Formula & Case & Functional & Remark & net charge on Si from ground-state IAO population analysis [e] \\
\hline
SiO$_{2}$ layer on the (001) surface of silicon & Si atom (bonded to 1 H at 1.69 Å and 4 Si at 2.34 to 2.54 Å; bonded to the added H; 8.0 Å into the Si from the other interface) at interstitial H (charge -1; 8.9 Å into the Si from the interface) in a stack & HSE06 & one small model of the interface & 0.08 \\
SiO$_{2}$/Si$_{0.75}$Ge$_{0.25}$(001) strained to Si & Si atom (bonded to 3 Si at 2.33 to 2.34 Å and 1 Ge at 2.37 Å; 2.6 Å from the defect's centre; 8.9 Å into the Si0.75Ge0.25 from the interface) at interstitial H (charge -1; 8.9 Å into the Si0.75Ge0.25 from the interface) in a stack & HSE06 & one small model of the interface; the alloy is an ordered stand-in & 0.01 \\
Si$_{0.5}$Ge$_{0.5}$ grown pseudomorphically on Si(001) & Si atom (bonded to 3 Si at 2.33 to 2.35 Å and 1 Ge at 2.38 Å; 3.0 Å from the defect's centre; 0.7 Å into the Si0.5Ge0.5 from the interface) at interstitial H (charge +1; at the interface) in a stack & HSE06 & one small model of the interface & 0.01 \\
model of the nitrided SiO$_{2}$–4H-SiC(11$\bar{2}$0) interface & Si atom (bonded to 1 H at 1.78 Å and 4 C at 1.90 to 1.95 Å; bonded to the added H; 6.8 Å into the 4H-SiC from the interface) at interstitial H (charge -1; 6.8 Å into the 4H-SiC from the interface) in a stack & HSE06 & one small model of the interface & 1.05 \\
HfO$_{2}$/SiO$_{2}$/Si(001) & Si atom (bonded to 1 O at 1.65 Å and 3 Si at 2.33 to 2.37 Å; bonded to the added O; 1.9 Å into the Si from the Si/SiO2 interface at the channel's upper face) at interstitial O (charge 0; 0.8 Å into the Si from the Si/SiO2 interface at the channel's upper face) in a stack & HSE06 & one small model of the interface & 0.48 \\
Si3N4 on the polar faces of Al0.25Ga0.75N & Si atom (bonded to 3 N at 1.75 to 1.85 Å and 2 Si at 2.28 to 2.48 Å; 1.3 Å from the defect's centre; 4.7 Å into the amorphous Si3N4 from the interface at the N face (000-1) of Al0.25Ga0.75N) at an N vacancy (charge -1; 5.3 Å into the amorphous Si3N4 from the interface at the N face (000-1) of Al0.25Ga0.75N) in a stack & HSE06 & one small model of the interface & 0.90 \\
amorphous HfO2 on amorphous SiO2 & Si atom (bonded to 4 O at 1.61 to 1.66 Å; bonded to the added O; 0.9 Å into the amorphous SiO2 from the interface) at interstitial O (charge -2; 0.3 Å into the amorphous SiO2 from the interface) in a stack & HSE06 & one small model of the interface; includes a wider rearrangement of the stack; atoms move off their sites & 1.79 \\